Task: estimate the r²SCAN result for V5Ni [Cmmm].
Answer: net magnetic moment μ 0.00 Bohr magnetons per atom

Task: estimate the r²SCAN result for Mn2SbAs [P-6m2].
Answer: net magnetic moment μ 1.87 Bohr magnetons per atom

Q: What does r²SCAN+rVV10 give for Rb4OsN3 [No. 2]?
A: The net magnetic moment μ is 0.00 Bohr magnetons per atom.

Q: What does r²SCAN give for Ca3NiPd2Pt6 [R-3m]?
A: The net magnetic moment μ is 0.00 Bohr magnetons per atom.

Q: What does r²SCAN give for GaAmTeO6 [No. 163]?
A: The net magnetic moment μ is 0.67 Bohr magnetons per atom.

Q: What does r²SCAN+U give for Tutton salt Cs2Co(SO4)2·6H2O?
A: The net magnetic moment μ is 0.10 Bohr magnetons per atom.

Task: estimate the r²SCAN+rVV10 result for CsGdSe4 [No. 125].
Answer: net magnetic moment μ 0.00 Bohr magnetons per atom

Task: estimate the r²SCAN result for Ta5Nb4V [No. 123].
Answer: net magnetic moment μ 0.00 Bohr magnetons per atom